Within GGA-PBEsol, an isolated sheet of BiSb3Te6 is found to have a formation energy per atom of -0.11 eV/atom.